DFT results

At the ωB97M-V/SMD//B3LYP-D4 level, the reaction H2O + B(OH)2(OB(OH)2) → 2 B(OH)3 in aqueous solution (1 M undissociated species in pure water, implicit solvent only) (remark: checked against only a few measurements) shows a reaction Gibbs energy ΔrG at 25 °C of -18.6 kJ/mol and an electronic energy of reaction of -5.6 kJ/mol.
At the r2SCAN ΔSCF on r2SCAN+rVV10 geometries level, a C atom (in a molecule with no bond to the surface; bonded to 2 H and 2 C; one of 2 alike) of intact adsorbed BuPO3H2 on a-SiO2 (4.1 OH/nm²) (θ = 0.69 nm⁻²) (remark: not checked against measurements; one small patch, and a learned potential made the glass; the surface is metastable, as it has a lower form) shows a core-level C 1s binding-energy shift (relative to C bonded to 2 H and 2 C in gaseous BuPO3H2, 1.52 and 1.52 Å from its heavy neighbours) of -0.71 eV, an initial-state part of the C 1s shift (relative to C bonded to 2 H and 2 C in gaseous BuPO3H2, 1.52 and 1.52 Å from its heavy neighbours) of 0.04 eV and a final-state (screening) part of the C 1s shift (relative to C bonded to 2 H and 2 C in gaseous BuPO3H2, 1.52 and 1.52 Å from its heavy neighbours) of -0.75 eV.
At the r2SCAN+rVV10 level, an N dangling bond bonded to three Ga, close to the interface of Si3N4 on polar GaN faces (1.0 Å into the GaN from interface 2, the N face, (000-1), of GaN against Si3N4, total charge 0, reaction: among the atoms of N• + H2, a step that breaks N-Si and forms N-H and Si-N) (remark: one path at one site in one model; not checked against measurements) shows an initial-state energy relative to the isolated neutral dangling bond and gas-phase H2 of -0.46 eV and a reaction energy at infinite separation of reactants and products of 0.50 eV.
According to r2SCAN ΔSCF on r2SCAN+rVV10 geometries, a surface Rh atom (bonded to 9 Rh, and to S of the adsorbate; 0.1 Å above the adsorbate-free surface's top heavy atom; one of 2 alike) beside intact adsorbed BuSH on adsorbate-free Rh (111) facet (θ = 1.01 nm⁻²) (remark: its lab check passed, but had no case like this; at best metastable, as a reacted form is lower) has an EB(Rh 3d5/2) (EF = 0, calibrated to one experimental line) of 307.08 eV, a Rh 3d5/2 relative binding energy (substrate line set to zero) of -0.14 eV, a Rh 3d5/2 BE shift from the substrate line (initial-state part only) of -0.30 eV and a Rh 3d5/2 core-level shift from the substrate line (final-state part only) of 0.16 eV.
According to rev-vdW-DF2//r2SCAN+rVV10, bis(ethylcyclopentadienyl)ruthenium adsorbed on a full inhibitor layer of benzaldehyde (bound by benzaldehyde → C7H5O* + ½ H2; 2.5 per nm²), less one molecule per cell, on bare (0001) face of ruthenium (1.57 nm² supercell) (remark: not checked against measurements) has a ΔE_ads for the molecularly adsorbed state (negative = stable) of -1.04 eV.
At the RPBE level, a 6-atom Al cluster on bare β-Mo2N(001) (lowest total energy among the structures sampled, no cluster-surface reaction) (remark: the same calculation in r2SCAN+rVV10 missed its lab check) shows a per-atom dissociation energy of the supported cluster into isolated adatoms of 0.22 eV, a dissociation energy for loss of one atom as an isolated adatom of 0.20 eV, an energy per atom relative to the bulk metal of -0.28 eV, a per-atom atomisation energy of the adsorbed cluster into gas-phase atoms, leaving the clean slab of 3.44 eV, a binding energy relative to separate adsorbed clusters of 4 and 2 atoms (positive if bound) of 0.38 eV and a binding energy relative to separate adsorbed clusters of 3 and 3 atoms (positive if bound) of 0.21 eV.
According to LAK + Landauer transport, Si at the Σ3 (111)[1-10] symmetric tilt grain boundary (coherent twin) in fcc Ir (substituting for Ir, 1.3 solute atoms per nm²) (remark: the same calculation in r2SCAN missed its lab check on pure metals' clean boundaries; may not be converged) has an excess specific resistance relative to the clean boundary of 0.113 fΩ m², a resistance-area product of 0.213 fΩ m², a mean electron reflection probability of 28.3 % and a G/A (Landauer) of 1.333 ×10¹⁵ S/m².
At the RPBE//rev-vdW-DF2 level, H elimination from adsorbed cyclo[CH2CH2CH2CH2CHCH] to adsorbed cyclo[CH2CH2CH2CHCHCH] plus adsorbed H on the Si-terminated Mo3Si(110) surface (remark: not checked against measurements) shows a ΔE of reaction with adsorbates at infinite separation of 0.31 eV.
According to r2SCAN ΔSCF on r2SCAN+rVV10 geometries, a C atom (in C5H5Mg; bonded to H, 2 C and Mg; one of 5 alike) of reacted MgCp2 (split into C5H5Mg (on Co) and C5H5 (on Co)) on adsorbate-free Co (0001) facet (θ = 1.19 nm⁻²) (remark: not checked against measurements; other products may be lower) has an initial-state part of the C 1s shift (relative to C bonded to H, 2 C and Mg in gaseous MgCp2, after adding the adsorbate-free surface's work function) of 1.12 eV.
At the rev-vdW-DF2 level, MoO3 on Mo(321) shows a shortest bond from adsorbate Mo to surface Mo of 2.66 Å, a closest O(ads)–Mo(surf) contact of 1.99 Å and a longest molybdenum-oxygen bond length in the adsorbate of 1.97 Å.
According to HSE06-D3(BJ)//r2SCAN+rVV10, the etch step *Ga + *OH + HCl(g) → *Ga-Cl + H2O(g) (HCl turning OH into H2O) on GaN (0001) face bearing H2O on one in four first-layer Ga atoms and OH on all the others (1.05 nm² surface cell) (remark: not checked against measurements; other bonds change too; the polar slab has an unscreened field; the surface is metastable, as it has a lower form) has a reaction energy from the separated reactants to the separated products of -0.35 eV and an energy of reaction from the isolated reactants to the adsorbed products, without desorption of -0.74 eV.
According to transition-state theory on RPBE with PBEsol's prefactor, a single Ru adatom on W(211) (remark: the same calculation in r2SCAN+rVV10 missed its lab check on barriers) has a hopping rate per path in the easiest direction at 25 °C of 15 s⁻¹, a hopping rate per path in the easiest direction at 100 °C of 2700 s⁻¹, a hopping rate per path in the easiest direction at 250 °C of 1e+06 s⁻¹ and a hopping rate per path in the easiest direction at 400 °C of 2.8e+07 s⁻¹.
According to ωB97M-V/C-PCM//B3LYP-D4, the breaking of the Si-O bond in a cluster model of SiO2, Si(OH)3-OSi(OH)3, by HF with H3O⁺ participation in the aqueous phase (associative mechanism, 3 additional explicit waters, preformed etchant complex at 1 mol/L) (remark: this method missed its lab check) has a Gibbs free energy of the third intermediate (adduct) relative to the separated reactants at 25 °C of 35.8 kJ/mol and a ΔG of the product complex vs. separated reactants (25 °C) of 6.1 kJ/mol.
According to DFT (r2SCAN), ZnO (space group P63mc) with 2.08% Ti occupancy of the Zn sites (8.8×10²⁰ Ti atoms per cm³) (periodically repeated neutral dopants, lattice constants fixed at the undoped r2SCAN values, no SOC) (remark: not checked against measurements) has a mean energy of the lowest Ti d level in the conduction band (above the valence band edge) of 2.91 eV, a bottom of the lowest Ti d level in the conduction band (above the valence band edge) of 2.81 eV, a top of the lowest Ti d level in the conduction band (above the valence band edge) of 2.92 eV, a filling of the lowest Ti d level in the conduction band of 0.0 % and a share on Ti of the lowest Ti d level in the conduction band of 76 %.
At the DFT (PBEsol) level, polar orthorhombic (Pca21) Hf0.75Zr0.25O2 (unstressed, one Hf24Zr8O64 SQS, uniform polarization inversion, SA-type oxygen displacement across the cation planes, Pbcm structure on the path) (remark: the same calculation in r2SCAN+rVV10 missed its lab check; real films switch at far lower fields) shows an intrinsic Ec from the steepest slope of the path (forward) of 16.9 MV/cm and an intrinsic switching field from the maximum slope of the energy path, backward of 17.1 MV/cm.
At the LAK on r2SCAN geometries level, an O atom (bonded to 1 Ga and 3 Zn at 1.84 to 2.30 Å) in amorphous Ga-Zn oxide (Ga:Zn = 1:2) (defect-free, quenched sample 2) (remark: such values missed their lab check; a learned potential made the glass) shows an electric quadrupole coupling constant C_Q of the O-17 nucleus of -2.53 MHz.